Computed values

formula	space group	system	functional	result
monoclinic MgBe₇Te₈	C2	-	r2SCAN+rVV10	shear modulus 36 GPa; Young's modulus 88 GPa
tetragonal CdBe₄Te₅	P4̄m2	(001) surface plane	r2SCAN+rVV10	surface energy 0.64 J/m²